Calculated properties

[r²SCAN+rVV10] Mg_6/graphene, lowest-energy structure lying parallel to the surface (remark: the flat form may be barely stable, or a saddle): shortest Mg-Mg distance within the cluster = 3.03 Å, shortest distance to a surface C atom = 3.10 Å, net Bader charge on the cluster = 1.19 e, net Hirshfeld spin moment on the cluster = 1.0 μB, adhesion energy against the free cluster frozen in this shape (positive if bound) = 1.34 eV